Calculated properties

1. Fe3 In1 Ir4 (Pmmm, No. 47): PBEsol density 15.52 g/cm³, mean distance to the nearest neighbour 2.576 Å, lattice constant a 3.048 Å, lattice constant b 4.299 Å, lattice constant c 8.584 Å, mean distance from the Ir site to its first shell of neighbours 2.773 Å
2. ordered Ga0.625Sc0.375N (P3m1, No. 156): r²SCAN density 4.940 g/cm³, mean distance to the nearest neighbour 1.975 Å, lattice constant a 3.306 Å, lattice constant c 21.15 Å, mean distance from the Sc site to its 4 nearest neighbours 2.057 Å